compound & system & functional & remark & contact hyperfine coupling to the Zn-67 nucleus [MHz] & ⁶⁷Zn HFC tensor principal value of least magnitude [MHz] & intermediate-magnitude principal value of the ⁶⁷Zn hyperfine tensor [MHz] & ⁶⁷Zn HFC tensor principal value of greatest magnitude [MHz] \\
\hline
amorphous InGaZnO4 of low density (5.53 g/cm³) & Zn atom (neighbours O at 1.88 and 1.98 Å; H at 1.60 Å; nearest metal In at 2.74 Å; 1.6 Å from the defect) at an O vacancy holding one H (charge 0; as H on metal; the missing O was bonded to 2 In, 1 Ga and 1 Zn; nearest metals Zn at 1.6 Å, In at 2.1 Å, In at 2.7 Å, Ga at 3.2 Å and Zn at 3.5 Å) & DFT-r2SCAN & not checked against measurements; a learned potential made the glass; the isotropic part lacks core polarization; this form is never the stable one in HSE06 & -56.1 & -44.4 & -55.2 & -68.8 \\
amorphous Ga-Zn oxide (Ga:Zn = 1:2) & Zn atom (neighbours O at 1.85, 1.86 and 1.98 Å; nearest metal Zn at 2.89 Å; 4.55 Å from the defect) at an O vacancy (charge +1; the missing O was bonded to 1 Ga and 2 Zn; nearest metals Zn at 1.7 Å, Ga at 1.9 Å, Zn at 2.5 Å, Zn at 3.4 Å and Zn at 3.4 Å) & DFT-r2SCAN & not checked against measurements; a learned potential made the glass; the isotropic part lacks core polarization; this form is never the stable one in HSE06 & 10.7 & 10.1 & 10.4 & 11.7 \\